First-principles data

the (CH3)3CN adlayer on the Si-terminated (10-11) surface of hexagonal MoSi2 (surface cell area 1.07 nm²) was studied in rev-vdW-DF2, where its WF at 0.9 per nm² equals 4.45 eV, its average net Bader charge on each adsorbate at 0.9 nm^-2 equals -1.38 e, its WF at 1.9 per nm² equals 4.02 eV, its average net Bader charge on each adsorbate at 1.9 nm^-2 equals -1.43 e, its WF at 2.8 per nm² equals 3.77 eV and its average net Bader charge on each adsorbate at 2.8 nm^-2 equals -1.44 e.
Within PBEsol on rescaled r²SCAN geometries, a free-standing 0.4 nm thick (100) film of Al (Fm-3m, no. 225) (2-layer slab) (remark: this method missed its lab check on elements' work functions) is found to have a WF of 4.48 eV.
Within PBEsol on rescaled r²SCAN geometries, a free-standing 0.75 nm thick (101) film of CuAl2 (I4/mcm) (12 atomic layers, both faces Al-terminated and cut 0.34 Å above the next Cu layer, with 4.3 H atoms/nm² adsorbed in an ordered layer on the top face) (remark: this method missed its lab check on elements' work functions) is found to have a work function Φ averaged over both faces of 4.47 eV.
Within rev-vdW-DF2, an adsorbed layer of atomic oxygen on NiSi(010) (Ni/Si-terminated, cell axes b < a < c) (surface cell area 1.16 nm²) is found to have a WF at 0.9 per nm² of 5.08 eV, an average net Bader charge on each adsorbate at 0.9 nm^-2 of -1.57 e, a WF at 3.5 per nm² of 5.23 eV and an average net Bader charge on each adsorbate at 3.5 nm^-2 of -1.58 e.
Within r²SCAN+rVV10, one Sc atom on free-standing graphene with a single C vacancy whose 3 rim atoms are replaced by N (where it lands, in a periodic sheet of 71 atoms) (remark: an electronic state is unsure) is found to have an electron work function at the surface on the atom's side of 2.59 eV.
adsorbed BH on the (111) surface of iridium (surface cell area 1.03 nm²) was studied in rev-vdW-DF2, where its WF at 23.3 per nm² equals 4.36 eV and its average net Bader charge on each adsorbate at 23.3 nm^-2 equals 0.22 e.
A free-standing 1.77 nm thick (001) film of NbAs (niobium arsenide) (I4_1md, no. 109) (asymmetric slab of 12 atomic layers, ordered O adlayer (8.3 atoms/nm²) on the Nb-terminated top surface) was studied in PBEsol on rescaled r²SCAN geometries (remark: this method missed its lab check on elements' work functions), where its work function Φ averaged over both faces equals 5.16 eV.
A free-standing 0.8 nm diameter [100] nanowire of TaAs (tantalum arsenide) (I4_1md, no. 109) (10-atom Ta5As5 repeat unit) was studied in r²SCAN (remark: this method missed its lab check on elements' work functions), where its WF equals 4.05 eV.